Relaxed structures from a DFT study of Ni on W's site beside a vacancy of Se in free-standing monolayer 2H-WSe2

They can include metastable forms and reference structures, such as a clean host or a free molecule. Learned potentials proposed many of the starting structures, and made any amorphous part.

A slab (NiSe71W35, charge -2, net moment 4 μB), relaxed in r2SCAN+rVV10:
107
Lattice="19.7951 0 0 -9.8975 17.143 0 0 0 19" pbc="T T F"
Se -1.65 4.809 7.807
Se 1.65 4.808 7.808
Se 9.897 13.306 7.838
Se -8.139 16.129 7.761
Se 8.137 16.128 7.76
Se -4.895 16.174 7.841
Se 4.894 16.174 7.841
Se 3.248 1.925 7.872
Se 6.587 1.914 7.898
Se 9.897 1.914 7.917
Se 13.208 1.914 7.898
Se 16.547 1.925 7.872
Se 4.94 4.763 7.9
Se 8.243 4.759 7.921
Se 11.552 4.759 7.921
Se 14.855 4.763 7.9
Se -3.302 7.627 7.89
Se 3.301 7.626 7.891
Se 6.595 7.611 7.908
Se 9.897 7.607 7.914
Se 13.2 7.611 7.908
Se 0 7.663 7.868
Se -4.939 10.466 7.892
Se -1.648 10.491 7.886
Se 1.648 10.491 7.886
Se 4.938 10.466 7.892
Se 8.241 10.459 7.891
Se 11.554 10.459 7.891
Se -6.566 13.299 7.856
Se -3.283 13.329 7.887
Se 0 13.34 7.892
Se 3.282 13.328 7.887
Se 6.565 13.298 7.855
Se -1.639 16.197 7.898
Se 1.638 16.197 7.898
Se -0.001 1.695 8.045
Ni 9.896 16.669 9.296
W 4.913 2.857 9.543
W 14.881 2.856 9.543
W -1.53 2.991 9.459
W 1.529 2.99 9.459
W -3.267 5.716 9.548
W 0 5.737 9.506
W 3.267 5.716 9.548
W -1.651 8.588 9.546
W 1.65 8.588 9.546
W -6.585 11.422 9.548
W 6.584 11.422 9.548
W 9.897 11.428 9.536
W -8.229 14.259 9.483
W -4.939 14.287 9.533
W 4.939 14.286 9.533
W 8.227 14.259 9.483
W -6.542 17.114 9.481
W 6.541 17.113 9.481
W 9.897 0.003 9.571
W 8.234 2.851 9.578
W 11.561 2.851 9.578
W 6.583 5.713 9.574
W 9.897 5.709 9.583
W 13.212 5.712 9.574
W -4.942 8.571 9.564
W 4.941 8.571 9.564
W 8.244 8.567 9.569
W 11.551 8.567 9.569
W -3.294 11.43 9.555
W 0 11.436 9.556
W 3.294 11.429 9.555
W -1.645 14.288 9.559
W 1.644 14.288 9.559
W -3.3 17.139 9.552
W 3.299 17.139 9.551
Se 3.127 1.908 11.12
Se 16.668 1.907 11.119
Se -8.281 16.254 11.067
Se 8.279 16.253 11.068
Se 6.551 1.9 11.223
Se 9.897 1.905 11.238
Se 13.243 1.9 11.223
Se 4.909 4.747 11.217
Se 14.886 4.747 11.217
Se -1.579 4.764 11.22
Se 1.578 4.763 11.219
Se 8.234 4.757 11.24
Se 11.561 4.757 11.24
Se -3.282 7.614 11.217
Se 0 7.625 11.194
Se 3.282 7.614 11.217
Se 6.588 7.619 11.234
Se 9.897 7.622 11.237
Se 13.207 7.619 11.234
Se -4.944 10.481 11.223
Se -1.648 10.481 11.22
Se 1.647 10.482 11.22
Se 4.944 10.481 11.223
Se 8.249 10.49 11.213
Se 11.545 10.49 11.213
Se -6.61 13.349 11.19
Se -3.306 13.339 11.213
Se 0 13.337 11.225
Se 3.305 13.339 11.213
Se 6.609 13.349 11.19
Se 9.897 13.365 11.163
Se -4.959 16.19 11.204
Se -1.657 16.193 11.225
Se 1.656 16.193 11.225
Se 4.958 16.189 11.204

A slab (NiSe71W35, charge -2, net moment 2 μB), relaxed in HSE06:
107
Lattice="19.7233 0 0 -9.8616 17.0809 0 0 0 19" pbc="T T F"
Se 3.367 1.891 7.783
Se 6.61 1.892 7.834
Se 9.862 1.893 7.839
Se 13.114 1.892 7.836
Se 16.358 1.889 7.79
Se -1.66 4.749 7.8
Se 1.66 4.751 7.797
Se 8.224 4.75 7.837
Se 11.5 4.75 7.837
Se -3.29 7.61 7.824
Se 3.29 7.611 7.824
Se 6.577 7.6 7.838
Se 9.861 7.601 7.843
Se 13.146 7.6 7.838
Se -4.922 10.436 7.839
Se -1.636 10.43 7.834
Se 1.637 10.431 7.834
Se 4.922 10.437 7.841
Se 8.214 10.446 7.842
Se 11.508 10.446 7.841
Se -6.543 13.268 7.812
Se -3.271 13.273 7.839
Se 0 13.273 7.837
Se 3.272 13.274 7.841
Se 6.541 13.267 7.816
Se -4.892 16.111 7.826
Se -1.631 16.121 7.833
Se 1.632 16.12 7.834
Se 4.896 16.111 7.832
Se 4.936 4.76 7.861
Se 14.788 4.759 7.863
Se 0 7.562 7.868
Se 9.861 13.293 7.856
Se -8.189 16.16 7.901
Se 8.199 16.159 7.917
W 3.408 0.06 9.494
W 16.315 0.059 9.506
Se 0 1.583 9.5
W 4.973 2.827 9.498
W 14.75 2.826 9.502
W 8.233 2.85 9.499
W 11.491 2.85 9.5
W 1.917 2.958 9.497
W 17.806 2.959 9.503
W 0 5.629 9.5
W -3.267 5.745 9.501
W 3.268 5.745 9.499
W 6.591 5.708 9.499
W 9.862 5.698 9.5
W 13.132 5.708 9.5
W -4.926 8.542 9.499
W -1.659 8.543 9.5
W 1.659 8.543 9.5
W 4.926 8.542 9.5
W 8.214 8.55 9.5
W 11.509 8.55 9.5
W -6.558 11.391 9.499
W -3.273 11.378 9.499
W 0 11.377 9.5
W 3.272 11.378 9.501
W 6.558 11.391 9.501
W 9.862 11.389 9.5
W -8.14 14.179 9.5
W -4.917 14.214 9.498
W -1.633 14.227 9.499
W 1.632 14.227 9.5
W 4.917 14.214 9.502
W 8.14 14.179 9.501
Ni 9.862 16.321 9.501
W -3.259 17.066 9.499
W 0 17.07 9.5
W 3.259 17.066 9.5
Se 4.936 4.759 11.137
Se 14.787 4.76 11.139
Se 0 7.562 11.132
Se 9.862 13.293 11.144
Se -8.198 16.159 11.084
Se 8.188 16.16 11.1
Se 3.366 1.889 11.21
Se 6.609 1.892 11.163
Se 9.861 1.893 11.16
Se 13.112 1.892 11.165
Se 16.356 1.891 11.217
Se 1.661 4.749 11.2
Se -1.66 4.752 11.203
Se 8.223 4.75 11.162
Se 11.5 4.75 11.162
Se -3.29 7.611 11.176
Se 3.29 7.61 11.175
Se 6.577 7.6 11.162
Se 9.862 7.601 11.156
Se 13.146 7.6 11.162
Se -4.922 10.437 11.159
Se -1.637 10.431 11.165
Se 1.636 10.43 11.166
Se 4.922 10.436 11.161
Se 8.215 10.446 11.159
Se 11.509 10.446 11.158
Se -6.54 13.267 11.185
Se -3.272 13.274 11.159
Se -0.001 13.273 11.162
Se 3.271 13.273 11.161
Se 6.542 13.268 11.188
Se -4.896 16.111 11.168
Se -1.632 16.121 11.165
Se 1.631 16.121 11.166
Se 4.891 16.111 11.173

A slab (NiSe71W35, charge -2), relaxed in HSE06:
107
Lattice="19.7233 0 0 -9.8616 17.0809 0 0 0 19" pbc="T T F"
Se 3.386 1.89 7.776
Se 6.618 1.896 7.836
Se 9.862 1.896 7.84
Se 13.106 1.896 7.838
Se 16.337 1.889 7.78
Se -1.663 4.72 7.809
Se 1.663 4.721 7.808
Se 8.227 4.758 7.837
Se 11.497 4.758 7.838
Se -3.289 7.597 7.827
Se 3.289 7.598 7.826
Se 6.58 7.609 7.839
Se 9.861 7.613 7.845
Se 13.143 7.608 7.839
Se -4.918 10.433 7.841
Se -1.635 10.419 7.835
Se 1.635 10.419 7.835
Se 4.918 10.433 7.842
Se 8.218 10.466 7.842
Se 11.504 10.465 7.841
Se -6.528 13.267 7.814
Se -3.263 13.268 7.838
Se 0.001 13.265 7.838
Se 3.264 13.269 7.84
Se 6.528 13.267 7.818
Se -4.867 16.115 7.831
Se -1.622 16.117 7.831
Se 1.623 16.117 7.833
Se 4.868 16.115 7.835
Se 4.945 4.764 7.858
Se 14.779 4.763 7.86
Se 0 7.543 7.868
Se 9.861 13.35 7.876
Se -8.119 16.159 7.866
Se 8.121 16.159 7.873
W 3.432 0.071 9.497
W 16.291 0.071 9.503
Se 0 1.518 9.497
W 4.98 2.836 9.499
W 14.743 2.836 9.502
W 1.92 2.907 9.498
W 8.237 2.857 9.5
W 11.486 2.857 9.501
W 17.803 2.907 9.501
W 0 5.608 9.5
W -3.274 5.728 9.501
W 3.274 5.728 9.499
W 6.596 5.715 9.5
W 9.862 5.709 9.501
W 13.128 5.715 9.501
W -4.924 8.538 9.5
W -1.656 8.529 9.5
W 1.656 8.529 9.5
W 4.924 8.538 9.5
W 8.217 8.566 9.5
W 11.507 8.566 9.5
W -6.555 11.391 9.499
W -3.267 11.373 9.5
W 0 11.367 9.501
W 3.267 11.373 9.501
W 6.555 11.391 9.501
W 9.862 11.416 9.5
W -8.099 14.239 9.498
W -4.903 14.209 9.498
W -1.628 14.224 9.5
W 1.628 14.224 9.502
W 4.903 14.209 9.503
W 8.099 14.239 9.501
Ni 9.862 16.33 9.498
W -3.239 17.067 9.499
W 0 17.07 9.501
W 3.239 17.067 9.502
Se 4.944 4.763 11.14
Se 14.779 4.764 11.143
Se 0 7.542 11.132
Se 9.862 13.35 11.124
Se -8.122 16.159 11.126
Se 8.12 16.16 11.133
Se 3.385 1.889 11.22
Se 6.617 1.896 11.163
Se 9.861 1.896 11.162
Se 13.106 1.897 11.165
Se 16.338 1.89 11.224
Se -1.663 4.72 11.192
Se 1.663 4.719 11.19
Se 8.226 4.758 11.163
Se 11.496 4.758 11.164
Se -3.289 7.598 11.174
Se 3.288 7.597 11.174
Se 6.58 7.608 11.162
Se 9.862 7.614 11.157
Se 13.143 7.609 11.162
Se -4.919 10.434 11.158
Se -1.636 10.419 11.166
Se 1.635 10.418 11.166
Se 4.918 10.433 11.16
Se 8.219 10.466 11.159
Se 11.505 10.466 11.158
Se -6.529 13.267 11.182
Se -3.265 13.269 11.161
Se -0.001 13.265 11.163
Se 3.263 13.268 11.163
Se 6.529 13.267 11.186
Se -4.869 16.115 11.165
Se -1.624 16.117 11.169
Se 1.622 16.117 11.17
Se 4.867 16.115 11.169

A slab (NiSe71W35, charge -2, net moment 2 μB), relaxed in HSE06:
107
Lattice="19.7233 0 0 -9.8616 17.0809 0 0 0 19" pbc="T T F"
Se 3.296 1.909 7.843
Se 16.427 1.91 7.843
Se -1.662 4.77 7.831
Se 1.662 4.771 7.831
Se -8.083 16.061 7.767
Se -4.871 16.11 7.847
Se 4.871 16.11 7.847
Se 8.083 16.061 7.766
Se 6.576 1.91 7.892
Se 9.861 1.906 7.906
Se 13.147 1.91 7.892
Se 4.933 4.759 7.899
Se 8.218 4.751 7.914
Se 11.505 4.751 7.914
Se 14.79 4.759 7.899
Se -3.288 7.597 7.897
Se 0 7.603 7.887
Se 3.288 7.597 7.897
Se 6.573 7.593 7.912
Se 9.861 7.591 7.917
Se 13.15 7.593 7.912
Se -4.919 10.424 7.9
Se -1.64 10.437 7.894
Se 1.639 10.437 7.894
Se 4.919 10.424 7.9
Se 8.212 10.43 7.902
Se 11.511 10.43 7.902
Se -6.536 13.244 7.862
Se 6.536 13.244 7.862
Se -3.268 13.27 7.889
Se 0 13.279 7.893
Se 3.267 13.27 7.889
Se 9.861 13.272 7.87
Se -1.628 16.13 7.889
Se 1.628 16.13 7.889
Se 0 1.641 8.224
Ni 9.862 16.456 9.355
W 3.367 0.015 9.474
W 16.356 0.015 9.475
W -1.626 2.917 9.454
W 1.626 2.917 9.454
W 4.911 2.855 9.537
W 14.812 2.855 9.537
W 0 5.682 9.523
W 9.862 11.39 9.548
W -8.168 14.2 9.501
W -4.915 14.224 9.533
W 4.915 14.224 9.533
W 8.168 14.201 9.501
W -3.275 17.074 9.54
W 3.275 17.074 9.541
W 9.861 0.001 9.559
W 8.214 2.848 9.566
W 11.509 2.848 9.566
W -3.269 5.701 9.555
W 3.268 5.701 9.555
W 6.569 5.698 9.57
W 9.861 5.695 9.577
W 13.154 5.698 9.57
W -4.922 8.536 9.569
W -1.643 8.542 9.554
W 1.643 8.542 9.554
W 4.922 8.536 9.569
W 8.214 8.541 9.572
W 11.509 8.541 9.572
W -6.555 11.378 9.556
W -3.277 11.38 9.559
W 0 11.385 9.558
W 3.277 11.38 9.559
W 6.555 11.378 9.556
W -1.636 14.232 9.553
W 1.636 14.232 9.554
Se 3.196 1.894 11.148
Se 16.527 1.894 11.149
Se -8.198 16.183 11.092
Se 8.197 16.184 11.092
Se 6.546 1.895 11.206
Se 9.861 1.897 11.223
Se 13.176 1.895 11.206
Se -1.604 4.715 11.201
Se 1.604 4.715 11.201
Se 4.909 4.738 11.212
Se 8.211 4.742 11.231
Se 11.512 4.742 11.231
Se 14.814 4.738 11.212
Se -3.273 7.583 11.224
Se 0 7.57 11.197
Se 3.272 7.583 11.223
Se 6.568 7.593 11.232
Se 9.862 7.596 11.234
Se 13.155 7.593 11.232
Se -4.921 10.438 11.224
Se -1.639 10.433 11.221
Se 1.638 10.433 11.221
Se 4.921 10.438 11.224
Se 8.218 10.454 11.218
Se 11.505 10.454 11.218
Se -6.567 13.291 11.202
Se -3.285 13.286 11.21
Se 0 13.284 11.218
Se 3.285 13.286 11.21
Se 6.567 13.291 11.202
Se 9.862 13.325 11.166
Se -4.929 16.135 11.185
Se -1.646 16.133 11.214
Se 1.645 16.133 11.214
Se 4.929 16.135 11.185

A slab (NiSe71W35, charge -2, net moment 4 μB), relaxed in HSE06:
107
Lattice="19.7233 0 0 -9.8616 17.0809 0 0 0 19" pbc="T T F"
Se 16.429 1.85 7.838
Se 3.354 1.886 7.803
Se 6.608 1.898 7.84
Se 9.87 1.896 7.841
Se 13.14 1.895 7.839
Se 11.509 4.747 7.842
Se -1.649 4.801 7.77
Se 1.659 4.76 7.798
Se 8.228 4.751 7.84
Se -3.294 7.62 7.829
Se 3.291 7.611 7.825
Se 6.58 7.598 7.84
Se 9.865 7.598 7.844
Se 13.15 7.597 7.84
Se -4.926 10.444 7.839
Se -1.641 10.436 7.835
Se 1.633 10.434 7.835
Se 4.916 10.428 7.838
Se 8.215 10.442 7.842
Se 11.508 10.446 7.844
Se 6.533 13.249 7.827
Se -6.555 13.278 7.829
Se -3.276 13.278 7.84
Se -0.005 13.275 7.838
Se 3.261 13.264 7.837
Se -4.883 16.118 7.832
Se -1.63 16.123 7.834
Se 1.623 16.12 7.838
Se 4.853 16.093 7.823
Se 8.096 16.096 7.836
Se 4.936 4.762 7.86
Se 14.801 4.751 7.857
Se 0.005 7.581 7.863
Se 9.864 13.293 7.851
Se -8.146 16.157 7.853
W 3.402 0.037 9.5
Se 0.012 1.557 9.496
W 4.966 2.837 9.501
W 11.507 2.846 9.502
W 14.781 2.828 9.501
W 8.239 2.853 9.502
W 1.884 2.97 9.499
W 17.884 3.056 9.5
W -3.273 5.747 9.501
W 0 5.655 9.5
W 3.27 5.745 9.5
W 6.592 5.707 9.501
W 9.867 5.698 9.502
W 13.148 5.701 9.502
W 1.661 8.55 9.501
W 4.926 8.54 9.501
W 8.219 8.547 9.502
W 11.511 8.546 9.502
W -4.93 8.551 9.501
W -1.655 8.55 9.501
W -6.559 11.39 9.501
W -3.277 11.382 9.501
W -0.004 11.381 9.501
W 3.27 11.373 9.502
W 6.549 11.37 9.501
W 9.86 11.39 9.501
W -8.169 14.21 9.5
W -4.915 14.223 9.501
W -1.635 14.23 9.502
W 1.628 14.222 9.502
W 4.893 14.208 9.501
W 8.15 14.174 9.5
Ni 9.82 16.319 9.499
W 6.455 17.017 9.501
W -3.252 17.069 9.501
W -0.002 17.075 9.502
W 3.251 17.068 9.502
Se 4.935 4.761 11.142
Se 14.801 4.751 11.146
Se 0.005 7.58 11.138
Se 9.864 13.294 11.15
Se -8.148 16.157 11.146
Se 3.353 1.886 11.197
Se 6.607 1.898 11.163
Se 9.87 1.896 11.163
Se 13.141 1.895 11.165
Se 16.431 1.85 11.164
Se 11.509 4.748 11.162
Se -1.648 4.8 11.23
Se 1.658 4.759 11.202
Se 8.227 4.751 11.164
Se -3.293 7.62 11.173
Se 3.291 7.61 11.176
Se 6.579 7.598 11.163
Se 9.865 7.599 11.16
Se 13.15 7.597 11.163
Se -4.926 10.444 11.164
Se -1.641 10.436 11.167
Se 1.633 10.434 11.168
Se 4.917 10.428 11.165
Se 8.215 10.443 11.161
Se 11.508 10.446 11.159
Se 6.534 13.25 11.175
Se -6.556 13.279 11.172
Se -3.276 13.278 11.162
Se -0.006 13.275 11.166
Se 3.262 13.264 11.166
Se -4.884 16.118 11.17
Se -1.631 16.123 11.169
Se 1.623 16.12 11.166
Se 4.854 16.093 11.18
Se 8.099 16.097 11.165

A slab (NiSe71W35, charge -2, net moment 4 μB), relaxed in HSE06:
107
Lattice="19.7233 0 0 -9.8616 17.0809 0 0 0 19" pbc="T T F"
Se -1.65 4.799 7.804
Se 1.65 4.799 7.805
Se 9.861 13.25 7.845
Se -8.099 16.065 7.762
Se -4.872 16.113 7.848
Se 4.872 16.113 7.848
Se 8.099 16.065 7.763
Se 3.24 1.916 7.876
Se 6.566 1.905 7.902
Se 9.862 1.905 7.921
Se 13.157 1.905 7.902
Se 16.483 1.915 7.876
Se 4.925 4.746 7.903
Se 8.214 4.741 7.926
Se 11.509 4.741 7.926
Se 14.798 4.746 7.903
Se -3.292 7.6 7.894
Se 0 7.641 7.866
Se 3.292 7.6 7.894
Se 6.572 7.583 7.913
Se 9.862 7.579 7.919
Se 13.152 7.583 7.913
Se -4.921 10.427 7.897
Se 4.921 10.427 7.897
Se 8.21 10.418 7.899
Se 11.513 10.418 7.899
Se -1.643 10.454 7.89
Se 1.643 10.454 7.89
Se -6.543 13.249 7.864
Se 6.542 13.248 7.864
Se -3.271 13.279 7.893
Se 0 13.291 7.898
Se 3.271 13.279 7.893
Se -1.631 16.136 7.904
Se 1.631 16.136 7.904
Se 0 1.735 7.993
Ni 9.861 16.647 9.294
W -1.522 2.984 9.447
W 1.522 2.983 9.447
W 4.9 2.848 9.542
W 14.824 2.848 9.542
W -3.258 5.696 9.547
W 0 5.722 9.495
W 3.258 5.696 9.547
W -1.644 8.557 9.545
W 1.644 8.557 9.545
W 9.862 11.381 9.541
W -4.92 14.234 9.536
W 4.919 14.234 9.536
W 8.205 14.194 9.488
W 11.517 14.195 9.488
W -6.515 17.047 9.482
W 6.515 17.046 9.483
W 9.861 0.002 9.572
W 8.205 2.841 9.579
W 11.518 2.84 9.579
W 6.559 5.691 9.575
W 9.862 5.688 9.584
W 13.164 5.691 9.575
W -4.924 8.539 9.566
W 4.924 8.539 9.566
W 8.214 8.532 9.572
W 11.509 8.532 9.572
W -6.56 11.378 9.552
W -3.283 11.387 9.558
W 0 11.394 9.557
W 3.282 11.386 9.558
W 6.559 11.378 9.552
W -1.639 14.235 9.561
W 1.638 14.235 9.561
W -3.285 17.076 9.553
W 3.285 17.076 9.553
Se 3.118 1.902 11.108
Se 16.605 1.902 11.108
Se -8.241 16.186 11.075
Se 8.24 16.185 11.076
Se 6.529 1.894 11.22
Se 9.862 1.897 11.236
Se 13.194 1.894 11.22
Se -1.568 4.746 11.209
Se 1.568 4.745 11.208
Se 4.891 4.729 11.214
Se 8.204 4.739 11.238
Se 11.519 4.739 11.238
Se 14.832 4.729 11.214
Se -3.269 7.585 11.213
Se 0 7.595 11.187
Se 3.268 7.585 11.213
Se 6.563 7.59 11.233
Se 9.862 7.592 11.237
Se 13.16 7.59 11.233
Se -4.926 10.441 11.223
Se -1.641 10.441 11.217
Se 1.641 10.441 11.217
Se 4.925 10.44 11.223
Se 8.218 10.448 11.213
Se 11.505 10.448 11.213
Se -6.586 13.298 11.19
Se -3.293 13.289 11.213
Se 0 13.286 11.224
Se 3.293 13.289 11.213
Se 6.585 13.298 11.19
Se 9.861 13.307 11.168
Se -4.937 16.131 11.203
Se -1.65 16.133 11.224
Se 1.649 16.133 11.224
Se 4.937 16.13 11.203

A slab (NiSe71W35, charge -2), relaxed in HSE06:
107
Lattice="19.7233 0 0 -9.8616 17.0809 0 0 0 19" pbc="T T F"
Se 3.386 1.89 7.778
Se 6.617 1.896 7.837
Se 9.861 1.896 7.84
Se 13.105 1.897 7.837
Se 16.337 1.89 7.778
Se -1.664 4.72 7.809
Se 1.662 4.72 7.809
Se 8.226 4.758 7.838
Se 11.496 4.758 7.838
Se -3.289 7.597 7.826
Se 3.288 7.597 7.827
Se 6.58 7.609 7.839
Se 9.861 7.613 7.845
Se 13.142 7.609 7.839
Se -4.918 10.433 7.841
Se -1.635 10.419 7.835
Se 1.635 10.419 7.835
Se 4.918 10.433 7.842
Se 8.219 10.466 7.842
Se 11.504 10.466 7.842
Se -6.528 13.267 7.816
Se -3.264 13.268 7.839
Se 0 13.265 7.838
Se 3.264 13.268 7.839
Se 6.528 13.266 7.817
Se -4.866 16.115 7.833
Se -1.623 16.117 7.832
Se 1.623 16.117 7.832
Se 4.868 16.115 7.834
Se 4.944 4.763 7.859
Se 14.778 4.764 7.859
Se 0 7.542 7.868
Se 9.862 13.351 7.877
Se -8.115 16.158 7.865
Se 8.121 16.159 7.872
W 3.433 0.071 9.499
W 16.291 0.073 9.501
Se 0 1.515 9.501
W 4.98 2.835 9.5
W 14.743 2.836 9.5
W 1.919 2.905 9.499
W 8.237 2.857 9.501
W 11.486 2.858 9.501
W 17.804 2.906 9.5
W -0.001 5.607 9.5
W -3.275 5.728 9.5
W 3.274 5.728 9.5
W 6.595 5.715 9.501
W 9.861 5.709 9.501
W 13.127 5.715 9.5
W -4.924 8.538 9.5
W -1.656 8.529 9.5
W 1.656 8.529 9.5
W 4.924 8.538 9.501
W 8.216 8.566 9.501
W 11.506 8.566 9.5
W -6.555 11.391 9.5
W -3.267 11.373 9.5
W 0 11.367 9.5
W 3.267 11.373 9.501
W 6.555 11.391 9.501
W 9.861 11.416 9.5
W -8.098 14.239 9.5
W -4.903 14.209 9.5
W -1.628 14.224 9.5
W 1.628 14.224 9.501
W 4.903 14.209 9.501
W 8.098 14.239 9.5
Ni 9.863 16.328 9.5
W -3.238 17.067 9.501
W 0 17.07 9.501
W 3.238 17.067 9.5
Se 4.944 4.763 11.142
Se 14.778 4.764 11.142
Se 0 7.542 11.133
Se 9.861 13.351 11.124
Se -8.119 16.158 11.128
Se 8.116 16.16 11.134
Se 3.385 1.889 11.221
Se 6.617 1.896 11.164
Se 9.862 1.896 11.162
Se 13.106 1.897 11.164
Se 16.337 1.891 11.222
Se -1.663 4.72 11.191
Se 1.662 4.719 11.191
Se 8.226 4.758 11.163
Se 11.497 4.758 11.163
Se -3.289 7.597 11.174
Se 3.288 7.597 11.174
Se 6.58 7.608 11.162
Se 9.861 7.614 11.157
Se 13.143 7.609 11.162
Se -4.918 10.433 11.159
Se -1.635 10.419 11.166
Se 1.635 10.418 11.166
Se 4.918 10.433 11.16
Se 8.219 10.466 11.159
Se 11.504 10.466 11.159
Se -6.528 13.266 11.184
Se -3.264 13.268 11.162
Se 0 13.265 11.163
Se 3.264 13.268 11.162
Se 6.529 13.268 11.185
Se -4.868 16.115 11.167
Se -1.623 16.117 11.17
Se 1.623 16.117 11.169
Se 4.867 16.116 11.167

A slab (NiSe71W35, charge +2, net moment 2 μB), relaxed in HSE06:
107
Lattice="19.7233 0 0 -9.8616 17.0809 0 0 0 19" pbc="T T F"
Se 3.301 1.91 7.812
Se 16.422 1.91 7.812
Se -1.668 4.785 7.792
Se 1.668 4.785 7.792
Se -6.531 13.232 7.809
Se 6.531 13.232 7.809
Se 9.862 13.259 7.831
Se -8.158 16.069 7.814
Se -4.887 16.108 7.802
Se -1.635 16.136 7.85
Se 1.635 16.136 7.85
Se 4.887 16.108 7.802
Se 8.158 16.069 7.815
Se 6.579 1.913 7.851
Se 9.862 1.907 7.855
Se 13.144 1.913 7.851
Se 8.22 4.749 7.867
Se 11.503 4.749 7.867
Se 4.937 4.761 7.859
Se 14.786 4.761 7.859
Se -3.295 7.599 7.861
Se 0 7.592 7.867
Se 3.295 7.599 7.861
Se 6.577 7.589 7.863
Se 9.862 7.585 7.867
Se 13.146 7.589 7.863
Se -4.924 10.422 7.858
Se -1.64 10.435 7.855
Se 1.64 10.435 7.855
Se 4.924 10.422 7.858
Se 8.214 10.419 7.854
Se 11.509 10.419 7.854
Se -3.272 13.273 7.851
Se 0 13.282 7.851
Se 3.272 13.273 7.851
Se 0 1.693 8.288
Ni 9.862 16.487 9.351
W 3.369 0.008 9.456
W 6.567 0.001 9.503
W 9.862 0.01 9.517
W 13.156 0.001 9.503
W 16.354 0.008 9.456
W 8.219 2.847 9.524
W 11.504 2.847 9.524
W 4.922 2.857 9.509
W 14.801 2.857 9.509
W -1.701 2.981 9.46
W 1.701 2.981 9.46
W -3.278 5.699 9.525
W 0 5.658 9.508
W 3.278 5.699 9.525
W 6.574 5.698 9.53
W 9.862 5.693 9.533
W 13.149 5.698 9.531
W -1.65 8.542 9.522
W 1.65 8.542 9.522
W 4.936 8.535 9.529
W 8.216 8.536 9.529
W 11.507 8.536 9.529
W 14.788 8.535 9.529
W -6.571 11.378 9.515
W -3.283 11.38 9.519
W 0 11.387 9.52
W 3.283 11.38 9.519
W 6.571 11.378 9.515
W 9.862 11.373 9.508
W -8.145 14.185 9.469
W -4.934 14.227 9.497
W -1.638 14.237 9.513
W 1.638 14.237 9.513
W 4.934 14.227 9.497
W 8.145 14.185 9.469
Se -8.256 16.179 11.014
Se 8.256 16.179 11.014
Se 3.226 1.894 11.142
Se 16.497 1.894 11.143
Se 9.862 13.306 11.128
Se 6.561 1.898 11.174
Se 9.862 1.898 11.19
Se 13.162 1.898 11.174
Se -1.63 4.749 11.208
Se 1.63 4.749 11.208
Se 4.927 4.746 11.182
Se 8.217 4.741 11.193
Se 11.506 4.741 11.193
Se 14.797 4.746 11.183
Se -3.287 7.595 11.191
Se 0 7.578 11.169
Se 3.287 7.595 11.191
Se 6.576 7.592 11.198
Se 9.862 7.59 11.195
Se 13.147 7.591 11.198
Se -4.928 10.437 11.186
Se -1.641 10.439 11.187
Se 1.641 10.439 11.187
Se 4.928 10.437 11.186
Se 8.221 10.44 11.183
Se 11.502 10.44 11.183
Se -6.559 13.276 11.181
Se -3.287 13.288 11.17
Se 0 13.289 11.181
Se 3.287 13.288 11.17
Se 6.559 13.276 11.18
Se -4.929 16.124 11.167
Se -1.648 16.138 11.174
Se 1.648 16.138 11.174
Se 4.928 16.124 11.167

A slab (NiSe71W35), relaxed in HSE06:
107
Lattice="19.7233 0 0 -9.8616 17.0809 0 0 0 19" pbc="T T F"
Se 3.333 1.936 7.795
Se 16.39 1.936 7.795
Se -1.663 4.735 7.828
Se 1.663 4.735 7.828
Se -6.523 13.235 7.812
Se 6.523 13.235 7.812
Se 9.861 13.28 7.843
Se -8.139 16.082 7.81
Se -4.886 16.116 7.812
Se 4.886 16.116 7.812
Se 8.139 16.082 7.81
Se 6.588 1.913 7.861
Se 9.862 1.907 7.871
Se 13.135 1.913 7.861
Se 4.944 4.766 7.873
Se 8.222 4.754 7.879
Se 11.501 4.754 7.879
Se 14.779 4.766 7.873
Se -3.288 7.587 7.869
Se 0 7.573 7.872
Se 3.288 7.587 7.869
Se 6.577 7.594 7.878
Se 9.862 7.593 7.884
Se 13.146 7.594 7.878
Se -4.92 10.419 7.87
Se -1.639 10.425 7.864
Se 1.638 10.425 7.864
Se 4.92 10.419 7.87
Se 8.214 10.43 7.865
Se 11.509 10.43 7.865
Se -3.267 13.271 7.856
Se 0 13.276 7.86
Se 3.267 13.271 7.856
Se -1.631 16.132 7.854
Se 1.63 16.132 7.854
Se 0 1.587 8.306
Ni 9.862 16.425 9.335
W 3.375 0.075 9.448
W 16.348 0.075 9.448
W 9.862 0.001 9.524
W 1.705 2.868 9.457
W 4.93 2.858 9.515
W 8.22 2.853 9.534
W 11.503 2.853 9.534
W 14.793 2.858 9.515
W 18.018 2.868 9.457
W 0 5.647 9.514
W -3.277 5.695 9.533
W 3.277 5.695 9.533
W 6.581 5.703 9.541
W 9.862 5.696 9.545
W 13.142 5.703 9.541
W -4.926 8.531 9.538
W -1.646 8.531 9.529
W 1.646 8.531 9.529
W 4.926 8.531 9.538
W 8.215 8.547 9.54
W 11.508 8.547 9.54
W -6.566 11.384 9.522
W -3.277 11.379 9.526
W 0 11.378 9.526
W 3.277 11.379 9.526
W 6.566 11.384 9.522
W 9.862 11.388 9.513
W -8.124 14.209 9.467
W -4.928 14.221 9.499
W -1.637 14.236 9.519
W 1.637 14.235 9.519
W 4.928 14.221 9.499
W 8.124 14.209 9.467
W -3.28 17.075 9.508
W 3.279 17.075 9.508
Se -8.258 16.213 10.988
Se 8.258 16.213 10.988
Se 9.862 13.338 11.116
Se 3.253 1.908 11.17
Se 6.567 1.893 11.179
Se 9.862 1.896 11.193
Se 13.156 1.893 11.179
Se 16.47 1.908 11.17
Se -1.624 4.697 11.179
Se 1.624 4.697 11.179
Se 4.928 4.747 11.188
Se 8.217 4.745 11.204
Se 11.506 4.745 11.204
Se 14.795 4.747 11.188
Se -3.279 7.582 11.199
Se 0 7.556 11.173
Se 3.278 7.582 11.199
Se 6.574 7.598 11.205
Se 9.862 7.599 11.202
Se 13.149 7.598 11.205
Se -4.924 10.437 11.189
Se -1.639 10.429 11.191
Se 1.639 10.429 11.191
Se 4.924 10.437 11.189
Se 8.222 10.456 11.188
Se 11.501 10.456 11.188
Se -6.555 13.287 11.184
Se -3.285 13.288 11.174
Se 0 13.283 11.183
Se 3.285 13.288 11.174
Se 6.555 13.287 11.184
Se -4.938 16.135 11.155
Se -1.646 16.133 11.182
Se 1.646 16.133 11.182
Se 4.938 16.135 11.155
